Within r²SCAN, Rh<sub>5</sub>CoV<sub>6</sub> (Immm) is found to have a ρλ along the worst axis of 10.6 ×10⁻¹⁶ Ω m² and a charge-current spin polarization P<sub>j</sub> of -5 %. Within r²SCAN, Ca2Ni12P7 (P-6) is found to have a ρλ along the worst axis of 28.0 ×10⁻¹⁶ Ω m². Within r²SCAN, Sn<sub>3</sub>Pd<sub>2</sub>CoMg<sub>3</sub> (P-62m) is found to have a ρλ along the worst axis of 23.6 ×10⁻¹⁶ Ω m². Within r²SCAN, CuFeZr<sub>2</sub> (P4/mmm) is found to have a ρλ along the worst axis of 10.7 ×10⁻¹⁶ Ω m² and a charge-current spin polarization P<sub>j</sub> of 32 %. Within r²SCAN, PtNi<sub>2</sub>Ge (Cmcm) is found to have a ρλ along the worst axis of 11.9 ×10⁻¹⁶ Ω m². RuYLa<sub>2</sub>Ba (P4/mmm) was studied in r²SCAN, where its ρλ along the worst axis equals 23.4 ×10⁻¹⁶ Ω m². Within r²SCAN+rVV10, CuY<sub>4</sub>TeSe<sub>2</sub> (P2/m) is found to have a ρλ along the worst axis of 32.9 ×10⁻¹⁶ Ω m². Within r²SCAN, Sn<sub>3</sub>AuBa<sub>2</sub> (Fmmm) is found to have a ρλ along the worst axis of 199 ×10⁻¹⁶ Ω m². Within r²SCAN, Sc<sub>8</sub>Ge<sub>3</sub>PTe<sub>4</sub> (R-3m) is found to have a ρλ along the worst axis of 45.0 ×10⁻¹⁶ Ω m². Within r²SCAN, Cu<sub>3</sub>NiSr<sub>2</sub>As<sub>4</sub> (P-4m2) is found to have a ρλ along the worst axis of 33.8 ×10⁻¹⁶ Ω m². Within r²SCAN, AgCa<sub>3</sub>C (P-1) is found to have a ρλ along the worst axis of 42.2 ×10⁻¹⁶ Ω m². AlNbTiC (P-3m1) was studied in r²SCAN, where its ρλ along the worst axis equals 154 ×10⁻¹⁶ Ω m². Within r²SCAN, Ga<sub>7</sub>Cu<sub>2</sub>Sc<sub>3</sub> (R-3m) is found to have a ρλ along the worst axis of 21.8 ×10⁻¹⁶ Ω m². Within r²SCAN, RuFeSrGe2 (I-4m2) is found to have a ρλ along the worst axis of 31.7 ×10⁻¹⁶ Ω m² and a charge-current spin polarization P<sub>j</sub> of 29 %. Al<sub>2</sub>ZnAuCa (Imm2) was studied in r²SCAN, where its ρλ along the worst axis equals 11.9 ×10⁻¹⁶ Ω m². Within r²SCAN+rVV10, NbCoTe<sub>2</sub> (Cmce) is found to have a ρλ along the worst axis of 162 ×10⁻¹⁶ Ω m². MnCu<sub>2</sub>Tl<sub>2</sub>Te<sub>4</sub> (C2/m) was studied in r²SCAN+rVV10, where its ρλ along the worst axis equals 48.5 ×10⁻¹⁶ Ω m² and its charge-current spin polarization P<sub>j</sub> equals 51 %. Within r²SCAN, Ga<sub>2</sub>InSr<sub>5</sub> (I4/mcm) is found to have a ρλ along the worst axis of 62.0 ×10⁻¹⁶ Ω m² and a charge-current spin polarization P<sub>j</sub> of 27 %. Within r²SCAN, Ga<sub>6</sub>Zr<sub>10</sub>C (P-31m) is found to have a ρλ along the worst axis of 43.1 ×10⁻¹⁶ Ω m². Within r²SCAN, V<sub>4</sub>EuCs<sub>2</sub>O<sub>12</sub> (P4/mmm) is found to have a ρλ along the worst axis of 190 ×10⁻¹⁶ Ω m² and a charge-current spin polarization P<sub>j</sub> of 99 %. YPd15Sn4 (P4/mmm) was studied in r²SCAN, where its ρλ along the worst axis equals 98.0 ×10⁻¹⁶ Ω m². Within r²SCAN+rVV10, MnNiTe<sub>4</sub> (P2/m) is found to have a ρλ along the worst axis of 20.6 ×10⁻¹⁶ Ω m² and a charge-current spin polarization P<sub>j</sub> of 57 %. TiW (Pmmn) was studied in r²SCAN, where its ρλ along the worst axis equals 21.5 ×10⁻¹⁶ Ω m². Al<sub>3</sub>Zn<sub>3</sub>Ag<sub>2</sub> (C2/m) was studied in r²SCAN, where its ρλ along the worst axis equals 22.3 ×10⁻¹⁶ Ω m². Al<sub>2</sub>Ga<sub>3</sub>Ag<sub>3</sub> (C2/m) was studied in r²SCAN, where its ρλ along the worst axis equals 17.0 ×10⁻¹⁶ Ω m². Am<sub>2</sub>CsCl<sub>8</sub> (C2/m) was studied in r²SCAN+rVV10, where its ρλ along the worst axis equals 182 ×10⁻¹⁶ Ω m² and its charge-current spin polarization P<sub>j</sub> equals 100 %. Within r²SCAN, Ga<sub>2</sub>Mg<sub>4</sub>La (P4<sub>2</sub>/mnm) is found to have a ρλ along the worst axis of 19.8 ×10⁻¹⁶ Ω m². PdMgCaGe<sub>2</sub> (I-4m2) was studied in r²SCAN, where its ρλ along the worst axis equals 21.8 ×10⁻¹⁶ Ω m². Within r²SCAN, Pt<sub>6</sub>PdB<sub>3</sub> (P1) is found to have a ρλ along the worst axis of 24.1 ×10⁻¹⁶ Ω m². GaFeNi<sub>2</sub> (P4/mmm) was studied in r²SCAN, where its ρλ along the worst axis equals 12.5 ×10⁻¹⁶ Ω m² and its charge-current spin polarization P<sub>j</sub> equals 63 %. Sc<sub>4</sub>CSb<sub>2</sub> (I4/mmm) was studied in r²SCAN, where its ρλ along the worst axis equals 29.7 ×10⁻¹⁶ Ω m² and its charge-current spin polarization P<sub>j</sub> equals 25 %. Within r²SCAN, Al<sub>2</sub>Co<sub>2</sub>LaB (P4/mmm) is found to have a ρλ along the worst axis of 21.7 ×10⁻¹⁶ Ω m² and a charge-current spin polarization P<sub>j</sub> of 57 %.